{"formula": "Mg3ZrN3F", "sg": "Pm-3m", "case": "temperature: 300", "xc": "Boltzmann equation in PET-MAD, on a structure that the potential relaxed and DFT didn't", "MLIP-BTE fraction of phonon thermal conductivity arising from intermode tunneling at 300 K [%]": 3, "four-phonon scattering fraction for heat-carrying phonons at 300 K (BTE, MLIP) [%]": 7, "cutoff MFP giving half of the total lattice thermal conductivity at 300 K by the BTE with a machine-learned force field [nm]": 79.2}
{"formula": "rhombohedral La2Se3", "sg": "R-3c", "case": "temperature: 300", "xc": "Boltzmann equation in PET-MAD, on a structure that the potential relaxed and DFT didn't", "MLIP-BTE fraction of phonon thermal conductivity arising from intermode tunneling at 300 K [%]": 9, "four-phonon scattering fraction for heat-carrying phonons at 300 K (BTE, MLIP) [%]": 8, "cutoff MFP giving half of the total lattice thermal conductivity at 300 K by the BTE with a machine-learned force field [nm]": 22.5}
{"formula": "PdGeS", "sg": "P213", "case": "temperature: 300", "xc": "Boltzmann equation in PET-MAD, on a structure that the potential relaxed and DFT didn't", "MLIP-BTE fraction of phonon thermal conductivity arising from intermode tunneling at 300 K [%]": 1, "four-phonon scattering fraction for heat-carrying phonons at 300 K (BTE, MLIP) [%]": 3, "cutoff MFP giving half of the total lattice thermal conductivity at 300 K by the BTE with a machine-learned force field [nm]": 94.2}
{"formula": "trigonal LaYGeI2", "sg": "P3m1", "case": "temperature: 300", "xc": "Boltzmann equation in PET-MAD, on a structure that the potential relaxed and DFT didn't", "MLIP-BTE fraction of phonon thermal conductivity arising from intermode tunneling at 300 K [%]": 2, "four-phonon scattering fraction for heat-carrying phonons at 300 K (BTE, MLIP) [%]": 7, "cutoff MFP giving half of the total lattice thermal conductivity at 300 K by the BTE with a machine-learned force field [nm]": 38.8}